Pt2S4Se4TiZr [No. 12], fixed Hf2ZrTiS4Se4 cell by rVV10 → lowest optical phonon frequency at Γ (imaginary shown as negative) -131.7 1/cm
Cr7Ge [No. 200], ε_biax = -0.5% in the (001) plane by HISS → DOS near EF (about ±0.2 eV) 0.451 states/eV per atom, strain energy 1.176 meV/atom, ⟨σ∥⟩ (tension positive) -3.430 GPa